Simulation summary

* amorphous indium gallium zinc oxide with an atomic ratio of In:Ga:Zn = 3:2:1, In atom (neighbours O at 2.06, 2.08, 2.18 and 2.36 Å; H at 1.73 Å; nearest metal Zn at 2.93 Å; 1.73 Å from the defect) at an O vacancy holding two H (charge 0; as two H on metals; the missing O was bonded to 2 In and 1 Zn; nearest metals In at 2.0 Å, Zn at 2.3 Å, In at 2.4 Å, Ga at 2.8 Å and Ga at 3.4 Å): r²SCAN (remark: such values missed their lab check, which had only other elements; a learned potential made the glass) ¹¹⁵In NQCC (C_Q) -443 MHz, ηQ 0.64